According to r2SCAN+rVV10, ScAs(100) (Fm-3m) covered by NiSi2(110) (Fm-3m) has a work of separation of 1.10 J m⁻², a minimum distance across the interface d_min of 2.50 Å and a work function difference (NiSi2 minus ScAs) of 0.336 eV.
According to r2SCAN+rVV10 with HSE06 band edges, the Ba2ZnAs2(010) (Ibam)/InSb(110) (F-43m) heterojunction has an Ev(Ba2ZnAs2) - Ev(InSb) of 0.102 eV and an Ec(Ba2ZnAs2) - Ec(InSb) of 1.13 eV.